DFT results

Task: estimate the r²SCAN result for monoclinic Hf$_{3}$VCo$_{4}$Si$_{4}$ in Pm.
Answer: density of states N(E) averaged over approximately E$_{F}$ ± 0.4 eV 0.652 states/eV per atom and mixing enthalpy with respect to Pnma HfCoSi and Pnma VCoSi 16.89 meV per atom

Task: estimate the r2SCAN-L result for tetragonal BaZnIn$_{6}$ in P4/mmm.
Answer: density of states N(E) averaged over approximately E$_{F}$ ± 0.4 eV 0.311 states/eV per atom

Q: What does GGA-PBEsol give for neutral Ca$_{\mathrm{Ag}}$ in monoclinic Ca$_{3}$Ag$_{2}$Zn$_{7}$ in C2/m (supercell of 36 atoms)?
A: The density of states N(E) averaged over approximately E$_{F}$ ± 0.4 eV is 0.456 states/eV per atom.

Q: What does HSE give for Ta substituting for Ca in CaCu2O3 in Pmmn (1 in 8)?
A: The density of states N(E) averaged over approximately E$_{F}$ ± 0.4 eV is 0.182 states/eV per atom.